With LAK, we obtain for Mn$_{3}$Li$_{3}$SbO$_{8}$ (C2/m, no. 12) (+3.6% (001) biaxial strain) a maximum local spin moment of 4.499 μB. With PBE+U, we obtain for PdRhGdSi$_{2}$ (P4/nmm, no. 129) a maximum local spin moment of 6.910 μB.